Calculations on a surface Pt atom (bonded to H and 9 Pt; level with the adsorbate-free surface's top heavy atom; one of 3 alike) beside the adsorbed product of the step RuCp2 → C10H9Ru* + H* (RuCp2 dissociates at a C-H bond of a ring) on clean Pt(111) (surface coverage 0.94 nm⁻²) with r²SCAN ΔSCF on r²SCAN+rVV10 geometries (remark: its lab check passed, but had no case like this; the program warned about the relaxation's electronic state; the product may have lower forms) yield a core-level Pt 4f7/2 binding energy (from the Fermi level, calibrated to one measured line) of 70.89 eV, a core-level Pt 4f7/2 binding-energy shift (relative to the substrate's own line) of -0.18 eV, an initial-state part of the Pt 4f7/2 shift (relative to the substrate's own line) of -0.40 eV and a final-state (screening) part of the Pt 4f7/2 shift (relative to the substrate's own line) of 0.22 eV. Calculations on a Pt atom (in C8H12Pt; bonded to 3 C, and to Al and 2 Ru of the surface) of reacted Pt(MeCp)Me3 (split into C8H12Pt (on Al and Ru), CH3 (on Al and Ru) and H (on Ru)) on pristine RuAl (110) facet (surface coverage 1.00 nm⁻²) with RPBE ΔSCF on r²SCAN+rVV10 geometries (remark: its lab check passed, but had no case like this; its calibration, in a metal, may not carry over; other products may be lower; less sure for a transition metal in a compound) yield a core-level Pt 4f7/2 binding energy (from the Fermi level, calibrated to one measured line) of 72.04 eV. With r²SCAN ΔSCF on r²SCAN+rVV10 geometries, we obtain for a Pt atom (bonded to 4 C, and to Si of the surface) of intact adsorbed Pt(MeCp)Me3 on clean Si(100)-p(2×2) surface with asymmetric dimers (surface coverage 0.85 nm⁻²) (remark: its lab check passed, but had no case like this; partly dissociated, with a bond stretched by over 18%; its calibration, in a metal, may not carry over; at best metastable, as a reacted form is lower; less sure, as electrons probably drifted into a level that the hole pulls down; less sure for a transition metal in a compound) a core-level Pt 4f7/2 binding energy (from the vacuum level of the adsorbate-free surface, calibrated to one measured line) of 78.56 eV. With r²SCAN ΔSCF on r²SCAN+rVV10 geometries, we obtain for a Pt atom (bonded to 4 P) of gaseous tetrakis(trifluorophosphine)platinum (Pt(PF3)4) (isolated molecule) (remark: its lab check passed, but lacked some of these elements; its calibration, in a metal, may not carry over; less sure for a transition metal in a compound) a core-level Pt 4f7/2 binding energy (from the vacuum level, calibrated to one measured line) of 80.66 eV. Calculations on a Pt atom (in C8H13Pt; bonded to 3 C, and to 3 Mo of the surface) of the adsorbed product of the step Pt(MeCp)Me3 → Pt(MeCp)Me2* + Me* on clean Mo(110) (surface coverage 0.89 nm⁻²) with RPBE ΔSCF on r²SCAN+rVV10 geometries (remark: its lab check passed, but had no case like this; its calibration, in a metal, may not carry over; the product may have lower forms; less sure for a transition metal in a compound) yield a core-level Pt 4f7/2 binding energy (from the Fermi level, calibrated to one measured line) of 72.09 eV. With RPBE ΔSCF on r²SCAN+rVV10 geometries, we obtain for a Pt atom (in C9H15Pt; bonded to 8 C) of the adsorbed product of the step Pt(MeCp)Me3 → C9H15Pt* + H* (Pt(MeCp)Me3 dissociates at a C-H bond of the ring's methyl) on clean Ir(111) (surface coverage 0.98 nm⁻²) (remark: its lab check passed, but had no case like this; its calibration, in a metal, may not carry over; the product may have lower forms; a charge-transfer final state, so the main line may lie higher; less sure for a transition metal in a compound) a core-level Pt 4f7/2 binding energy (from the Fermi level, calibrated to one measured line) of 73.10 eV. Calculations on a Pt atom (in C3H9Pt; bonded to 3 C, and to 2 Si and Ti of the surface) of reacted Pt(MeCp)Me3 (split into C3H9Pt (on Si and Ti) and C6H7 (on Ti)) on bare C54-phase TiSi2(001) (surface coverage 0.64 nm⁻²) with RPBE ΔSCF on r²SCAN+rVV10 geometries (remark: its lab check passed, but had no case like this; the thin slab distorts; the surface is metastable, as it has a lower form; its calibration, in a metal, may not carry over; other products may be lower; less sure for a transition metal in a compound) yield a core-level Pt 4f7/2 binding energy (from the Fermi level, calibrated to one measured line) of 72.87 eV. Calculations on a Pt atom (bonded to 8 C) of intact adsorbed Pt(MeCp)Me3 on clean Si-Co-Si trilayer-terminated CoSi2(111) (surface coverage 0.91 nm⁻²) with r²SCAN ΔSCF on r²SCAN+rVV10 geometries (remark: its lab check passed, but had no case like this; its calibration, in a metal, may not carry over; a charge-transfer final state, so the main line may lie higher; less sure for a transition metal in a compound) yield a core-level Pt 4f7/2 binding energy (from the Fermi level, calibrated to one measured line) of 73.59 eV.